amorphous Si3N4 with 4.3 NH2 and 4.3 NH per nm², reaction [C2H2N3]* + Hf(NMe2)4 → NMe2* + [C2H2N3]Hf(NMe2)3 (Hf(NMe2)4 = tetrakis(dimethylamido)hafnium) at a full inhibitor layer of 1,2,4-triazole (bound by triazole + NH2* → C2H2N3* + NH3; 3.4 per nm²), less one molecule per cell,, 1.16 nm² cell, gas at 10 Pa | transition-state theory on rev-vdW-DF2//r2SCAN+rVV10 (remark: not checked against measurements; its edge-sharing tetrahedra may be unusually reactive; one patch of a glass that a learned potential made; the slab has a lower form; with estimated vibrations) | log10[k(250 °C)/s⁻¹] for the adsorbed precursor state reacting -5.7
clean W(110) surface, reaction Hf(NEtMe)4 → Hf(NEtMe)3* + NEtMe* (Hf(NEtMe)4 = tetrakis(ethylmethylamido)hafnium) at a full inhibitor layer of acetic acid (bound by AcOH → C2H3O2* + ½ H2; 7.4 per nm²), less one molecule per cell,, in-plane cell area 1.48 nm², pressure of the gas 10 Pa | transition-state theory on rev-vdW-DF2//r2SCAN+rVV10 (remark: not checked against measurements; from a constrained structure, not a true saddle; the inhibitors move aside, over an unknown barrier; with estimated vibrations) | log10[k(250 °C)/s⁻¹] for the adsorbed precursor state reacting -40.1